First-principles data

| Formula | Symmetry | System | Functional | Shear modulus (VRH average) [GPa] | Young's modulus E in the Hill approximation [GPa] | Highest Γ-point phonon frequency of the simulation cell [cm^-1] | Poisson's ratio (Voigt–Reuss–Hill average) | Longitudinal sound velocity v_l (polycrystalline) [km s⁻¹] | Speed of sound (shear waves, polycrystal) [km s⁻¹] |
|---|---|---|---|---|---|---|---|---|---|
| Pd2Pt2NiCu3 | P4mm, No. 99 | (1+1) SL | PBEsol | 68.42 | 185.2 | 247.3 | 0.353 | 4.716 | 2.246 |